Simulation summary

MACE-MPA-0 (machine-learned potential) run on W₅V₃ (Cmmm, No. 65) finished: lowest Γ-point phonon frequency excluding acoustic modes (imaginary reported as negative) = 139.4 cm^-1
PET-OMAD-S (machine-learned potential) run on Sc₄SSe₅ (C2/m, No. 12) finished: lowest Γ-point phonon frequency excluding acoustic modes (imaginary reported as negative) = 62.57 cm^-1
PET-OMat-S (machine-learned potential) run on ZrMo₂Si₃C₆ (P3m1, No. 156) finished: lowest Γ-point phonon frequency excluding acoustic modes (imaginary reported as negative) = 22.45 cm^-1
r²SCAN run on FeCo₂Pt₅Ni₂ (P2/m, No. 10) finished: lowest Γ-point phonon frequency excluding acoustic modes (imaginary reported as negative) = 47.10 cm^-1